{"compound": "(100) Ag1 F1 Sr1 Te1 surface", "space_group": "P4/nmm", "system": "6.4 Å thin film", "method": "GGA-PBEsol", "conduction band minimum below the vacuum level [eV]": 2.7}
{"compound": "S5 Se1 Sn2 Zr1", "space_group": "Cm", "system": "two-dimensional structure, thickness of 2 layers", "method": "DFT-LDA", "conduction band minimum below the vacuum level [eV]": 5.9}
{"compound": "(100) Ga5 In1 N6 surface", "space_group": "C2", "system": "9.7 Å thin film", "method": "GGA-PBEsol", "conduction band minimum below the vacuum level [eV]": 4.6}
{"compound": "(101) I6 Pd1 Rb2 surface", "space_group": "I4/m", "system": "12.7 Å thin film", "method": "BLYP", "conduction band minimum below the vacuum level [eV]": 4.9}